Simulation summary

GeSSe [C2], ordered I212121 structure / PET-MAD-S 1.6 (machine-learned potential) / volume per atom: 26.2 A^3/atom
Al5P3As2 [I-4m2], biaxially strained by -0.75% in the (110) plane / DFT (PBEsol) / volume per atom: 21.2 A^3/atom